Simulation summary

Formula, Case, Functional, Remark, Result
amorphous In-Ga-Zn-O (In:Ga:Zn = 2:1:1), "O atom (neighbours Ga at 1.87 Å (which has 4 O), Zn at 1.96 Å (4 O), In at 2.21 Å (6 O), In at 2.59 Å (6 O)), quenched structure 7, no defects", r²SCAN, not checked against measurements; a learned potential made the glass, initial-state O 1s binding-energy shift (relative to its element's mean in the defect-free film) 0.23 eV
amorphous In-Ga-Zn-O (In:Ga:Zn = 1:3:6), "O atom (bonded to 2 Ga and 1 Zn; 2.66 Å from the defect) at an O vacancy (charge 0; the missing O was bonded to 2 Ga and 1 Zn; nearest metals Ga at 1.3 Å, Ga at 1.3 Å, Zn at 3.0 Å, Zn at 3.0 Å and Zn at 3.5 Å)", r²SCAN, not checked against measurements; a learned potential made the glass; includes a lasting rearrangement of the glass; with the core hole its sign may differ, initial-state O 1s binding-energy shift (relative to its element's mean in the defect-free film) -0.23 eV; initial-state O 1s binding-energy shift (relative to the same atom without the defect) -0.22 eV
low-density amorphous structure of InGaZnO4 at 4.75 grams per cubic centimetre, "O atom (bonded to 1 In, 1 Ga and 1 Zn; 2.19 Å from the defect) at an O vacancy holding one H (charge -1; as H on metal; the missing O was bonded to 1 Ga and 3 Zn; nearest metals Ga at 1.7 Å, Zn at 1.8 Å, Zn at 2.1 Å, Ga at 3.7 Å and In at 3.7 Å)", r²SCAN, "not checked against measurements; a learned potential made the glass; it may ionize in a larger cell; metals trap two of the electrons, and in HSE06 such forms are almost never as stable as charge +1; without the cell's charged background, about 0.2 eV higher per unit of positive charge; with the core hole its sign may differ", initial-state O 1s binding-energy shift (relative to its element's mean in the defect-free film) -0.19 eV; initial-state O 1s binding-energy shift (relative to the same atom without the defect) 0.28 eV
amorphous In-Ga oxide (In:Ga = 1:2), "O atom (bonded to 3 In and 1 Ga; 3.44 Å from the defect) at interstitial H (charge -1; as H on metal; nearest metals Ga at 1.8 Å, In at 1.9 Å, In at 2.7 Å, Ga at 2.9 Å and Ga at 3.4 Å)", r²SCAN, "not checked against measurements; a learned potential made the glass; usually not the lowest form at this charge; without the cell's charged background, about 0.2 eV higher per unit of positive charge; with the core hole its sign may differ", initial-state O 1s binding-energy shift (relative to its element's mean in the defect-free film) 0.30 eV; initial-state O 1s binding-energy shift (relative to the same atom without the defect) -0.01 eV
In-Ga-O in the amorphous phase (In:Ga at. ratio 1:1), "O atom (bonded to 2 In and 2 Ga; 3.50 Å from the defect) at an O vacancy holding one H (charge +1; as H on metal; the missing O was bonded to 3 In and 1 Ga; nearest metals Ga at 1.8 Å, In at 2.3 Å, In at 2.4 Å, Ga at 3.2 Å and In at 3.3 Å)", r²SCAN, "not checked against measurements; a learned potential made the glass; without the cell's charged background, about 0.2 eV higher per unit of positive charge; with the core hole its sign may differ", initial-state O 1s binding-energy shift (relative to its element's mean in the defect-free film) 0.48 eV; initial-state O 1s binding-energy shift (relative to the same atom without the defect) 0.30 eV
amorphous In-Ga-Zn-O (In:Ga:Zn = 5:1:3), "O atom (bonded to 3 In; 3.70 Å from the defect) at an O vacancy holding one H (charge -1; as H on metal; the missing O was bonded to 2 In, 1 Ga and 1 Zn; nearest metals Ga at 2.0 Å, In at 2.2 Å, In at 2.2 Å, Zn at 2.3 Å and In at 3.4 Å)", r²SCAN, "not checked against measurements; a learned potential made the glass; it may ionize in a larger cell; metals trap two of the electrons, and in HSE06 such forms are almost never as stable as charge +1; without the cell's charged background, about 0.2 eV higher per unit of positive charge; with the core hole its sign may differ", initial-state O 1s binding-energy shift (relative to its element's mean in the defect-free film) -0.77 eV; initial-state O 1s binding-energy shift (relative to the same atom without the defect) 0.04 eV
amorphous In-Ga-Zn oxide (In:Ga:Zn = 4:2:3), "O atom (bonded to 2 In, 1 Ga and 1 Zn; to 2 In, 2 Ga and 1 Zn without the defect; 2.46 Å from the defect) at an O vacancy holding one H (charge +1; as H on metal; the missing O was bonded to 2 In and 1 Ga; nearest metals Ga at 1.7 Å, In at 2.2 Å, In at 2.3 Å, Zn at 2.7 Å and Zn at 3.5 Å)", r²SCAN, "not checked against measurements; a learned potential made the glass; without the cell's charged background, about 0.2 eV higher per unit of positive charge; with the core hole its sign may differ", initial-state O 1s binding-energy shift (relative to its element's mean in the defect-free film) 0.01 eV; initial-state O 1s binding-energy shift (relative to the same atom without the defect) 0.21 eV
In-Ga-O in the amorphous phase (In:Ga at. ratio 3:1), "O atom (bonded to 2 In and 1 Ga; 2.67 Å from the defect) at an O vacancy holding one H (charge -1; as H on metal; the missing O was bonded to 2 In and 2 Ga; nearest metals Ga at 2.0 Å, In at 2.2 Å, In at 2.4 Å, Ga at 2.5 Å and Ga at 3.3 Å)", r²SCAN, "not checked against measurements; a learned potential made the glass; it may ionize in a larger cell; metals trap two of the electrons, and in HSE06 such forms are almost never as stable as charge +1; includes a lasting rearrangement of the glass; without the cell's charged background, about 0.2 eV higher per unit of positive charge; with the core hole its sign may differ", initial-state O 1s binding-energy shift (relative to its element's mean in the defect-free film) 0.14 eV; initial-state O 1s binding-energy shift (relative to the same atom without the defect) 0.31 eV
glassy In2O3, "O atom (bonded to 3 In; 3.66 Å from the defect) at an O vacancy holding one H (charge +1; as H on metal; the missing O was bonded to 3 In; nearest metals In at 2.2 Å, In at 2.2 Å, In at 2.3 Å, In at 3.8 Å and In at 3.8 Å)", r²SCAN, "not checked against measurements; a learned potential made the glass; without the cell's charged background, about 0.2 eV higher per unit of positive charge; with the core hole its sign may differ", initial-state O 1s binding-energy shift (relative to its element's mean in the defect-free film) 0.20 eV; initial-state O 1s binding-energy shift (relative to the same atom without the defect) 0.22 eV
amorphous In-Ga-Zn oxide (In:Ga:Zn = 1:4:1), "O atom (bonded to 3 Ga; to 3 Ga and 1 Zn without the defect; 3.92 Å from the defect) at interstitial H (charge -1; as a hydroxyl; nearest metals Ga at 2.4 Å, Ga at 2.5 Å, In at 2.6 Å, Ga at 2.7 Å and In at 2.9 Å)", r²SCAN, "not checked against measurements; a learned potential made the glass; metals trap two of the electrons, and in HSE06 such forms are almost never as stable as charge +1; includes a lasting rearrangement of the glass; without the cell's charged background, about 0.2 eV higher per unit of positive charge; with the core hole its sign may differ", initial-state O 1s binding-energy shift (relative to its element's mean in the defect-free film) 0.08 eV; initial-state O 1s binding-energy shift (relative to the same atom without the defect) -0.49 eV
amorphous In-Ga-Zn oxide (In:Ga:Zn = 1:2:1), "O atom (bonded to 1 In, 1 Ga and 2 Zn; 3.69 Å from the defect) at interstitial H (charge -1; as H on metal; nearest metals In at 1.8 Å, Ga at 2.2 Å, Ga at 2.7 Å, Zn at 3.1 Å and In at 3.1 Å)", r²SCAN, "not checked against measurements; a learned potential made the glass; usually not the lowest form at this charge; without the cell's charged background, about 0.2 eV higher per unit of positive charge; with the core hole its sign may differ", initial-state O 1s binding-energy shift (relative to its element's mean in the defect-free film) 0.31 eV; initial-state O 1s binding-energy shift (relative to the same atom without the defect) 0.04 eV
In-Zn-O in the amorphous phase (In:Zn at. ratio 1:2), "O atom (bonded to 2 In and 2 Zn; 3.67 Å from the defect) at interstitial H (charge +1; as a hydroxyl; nearest metals Zn at 2.5 Å, In at 2.5 Å, In at 2.7 Å, In at 2.7 Å and In at 2.8 Å)", r²SCAN, "not checked against measurements; a learned potential made the glass; without the cell's charged background, about 0.2 eV higher per unit of positive charge; with the core hole its sign may differ", initial-state O 1s binding-energy shift (relative to its element's mean in the defect-free film) -0.37 eV; initial-state O 1s binding-energy shift (relative to the same atom without the defect) 0.17 eV
In-Zn-O in the amorphous phase (In:Zn at. ratio 1:5), "O atom (bonded to 4 Zn; 2.82 Å from the defect) at interstitial H (charge -1; as a hydroxyl; nearest metals Zn at 2.4 Å, Zn at 2.5 Å, Zn at 2.5 Å, Zn at 2.5 Å and Zn at 2.6 Å)", r²SCAN, "not checked against measurements; a learned potential made the glass; it may ionize in a larger cell; metals trap two of the electrons, and in HSE06 such forms are almost never as stable as charge +1; without the cell's charged background, about 0.2 eV higher per unit of positive charge; with the core hole its sign may differ", initial-state O 1s binding-energy shift (relative to its element's mean in the defect-free film) 0.17 eV; initial-state O 1s binding-energy shift (relative to the same atom without the defect) -0.07 eV
amorphous In-Ga-Zn oxide (In:Ga:Zn = 1:3:2), "O atom (bonded to 1 In and 2 Ga; 3.57 Å from the defect) at an O vacancy (charge +2; the missing O was bonded to 2 In and 2 Zn; nearest metals In at 2.0 Å, In at 2.2 Å, Zn at 2.7 Å, Zn at 3.2 Å and Zn at 3.7 Å)", r²SCAN, "not checked against measurements; a learned potential made the glass; without the cell's charged background, about 0.2 eV higher per unit of positive charge; with the core hole its sign may differ", initial-state O 1s binding-energy shift (relative to its element's mean in the defect-free film) -0.13 eV; initial-state O 1s binding-energy shift (relative to the same atom without the defect) -0.23 eV
amorphous In-Ga-Zn-O (In:Ga:Zn = 1:1:4), "O atom (bonded to 3 Zn; 3.76 Å from the defect) at an O vacancy (charge 0; the missing O was bonded to 1 In, 1 Ga and 2 Zn; nearest metals Ga at 1.6 Å, Zn at 1.7 Å, In at 2.4 Å, Zn at 2.6 Å and Zn at 3.3 Å)", r²SCAN, not checked against measurements; a learned potential made the glass; with the core hole its sign may differ, initial-state O 1s binding-energy shift (relative to its element's mean in the defect-free film) -0.35 eV; initial-state O 1s binding-energy shift (relative to the same atom without the defect) -0.06 eV
In-Zn-O in the amorphous phase (In:Zn at. ratio 1:1), "O atom (bonded to 2 In and 2 Zn; 3.53 Å from the defect) at an O vacancy (charge 0; the missing O was bonded to 3 In and 1 Zn; nearest metals Zn at 1.9 Å, In at 2.1 Å, In at 2.2 Å, In at 2.7 Å and Zn at 3.3 Å)", r²SCAN, not checked against measurements; a learned potential made the glass; the structure isn't a minimum in HSE06; it may ionize in a larger cell; with the core hole its sign may differ, initial-state O 1s binding-energy shift (relative to its element's mean in the defect-free film) 0.12 eV; initial-state O 1s binding-energy shift (relative to the same atom without the defect) 0.03 eV
amorphous In-Ga-Zn-O (In:Ga:Zn = 5:1:6), "O atom (bonded to 1 In and 3 Zn; 3.86 Å from the defect) at interstitial H (charge -1; as H on metal; nearest metals Zn at 1.9 Å, In at 2.0 Å, In at 2.2 Å, Zn at 3.2 Å and Ga at 3.3 Å)", r²SCAN, "not checked against measurements; a learned potential made the glass; usually not the lowest form at this charge; without the cell's charged background, about 0.2 eV higher per unit of positive charge; with the core hole its sign may differ", initial-state O 1s binding-energy shift (relative to its element's mean in the defect-free film) -0.16 eV; initial-state O 1s binding-energy shift (relative to the same atom without the defect) -0.13 eV
glassy Ga2O3, "O atom (bonded to 3 Ga; 3.35 Å from the defect) at interstitial H (charge -1; as a hydroxyl; nearest metals Ga at 2.4 Å, Ga at 2.7 Å, Ga at 2.8 Å, Ga at 2.9 Å and Ga at 3.1 Å)", r²SCAN, "not checked against measurements; a learned potential made the glass; metals trap two of the electrons, and in HSE06 such forms are almost never as stable as charge +1; without the cell's charged background, about 0.2 eV higher per unit of positive charge; with the core hole its sign may differ", initial-state O 1s binding-energy shift (relative to its element's mean in the defect-free film) 0.06 eV; initial-state O 1s binding-energy shift (relative to the same atom without the defect) 0.06 eV
amorphous InGaZn4O7 with an amorphous Al2O3 overlayer, model's only O atom bonded to five Zn in the amorphous InGaZn4O7 in a stack, PBEsol on HSE06 geometries, atoms' shifts narrowly missed their lab check; one small model of the interface, initial-state O 1s binding-energy shift (relative to the mean line inside the amorphous InGaZn4O7) 0.13 eV
Ga-Zn-O in the amorphous phase (Ga:Zn at. ratio 1:5), "O atom (bonded to 4 Zn; 3.02 Å from the defect) at an O vacancy holding one H (charge -1; as H on metal; the missing O was bonded to 2 Ga and 1 Zn; nearest metals Ga at 1.7 Å, Zn at 1.8 Å, Ga at 2.5 Å, Zn at 3.1 Å and Zn at 3.3 Å)", r²SCAN, "not checked against measurements; a learned potential made the glass; metals trap two of the electrons, and in HSE06 such forms are almost never as stable as charge +1; without the cell's charged background, about 0.2 eV higher per unit of positive charge; with the core hole its sign may differ", initial-state O 1s binding-energy shift (relative to its element's mean in the defect-free film) -0.56 eV; initial-state O 1s binding-energy shift (relative to the same atom without the defect) -0.33 eV
Ga-Zn-O in the amorphous phase (Ga:Zn at. ratio 1:1), O vacancy holding one H (charge -1; with two electrons trapped on metals), r²SCAN, "not checked against measurements; a learned potential made the glass; without the cell's charged background, about 0.2 eV higher per unit of positive charge; with the core hole its sign may differ; most sites are probably less stable than at charge +1", "initial-state O 1s binding-energy shift (averaged over the O within 4 Å of the defect, relative to the same atoms without it, mean over 6 sites) -0.15 eV; initial-state O 1s binding-energy shift (averaged over the O within 4 Å of the defect, relative to the same atoms without it, lowest of 6 sites) -0.21 eV; initial-state O 1s binding-energy shift (averaged over the O within 4 Å of the defect, relative to the same atoms without it, highest of 6 sites) -0.01 eV"